{"compound": "GdCsS2", "space_group": "P63/mmc", "method": "TM", "largest spin moment on one atom [μB]": 6.755}
{"compound": "WNb", "system": "(111) film, about 7 Å thick, with V for the outermost Nb", "method": "hybrid DFT (HSE06)", "density of states within about 0.2 eV of the Fermi level [states/eV per atom]": 0.543, "spin polarisation near the Fermi level [%]": 14.89, "largest spin moment on one atom [μB]": 2.173}